Calculated properties

r2SCAN run on LiAlF4 (No. 20) finished: enthalpy of formation = -3.6 eV/atom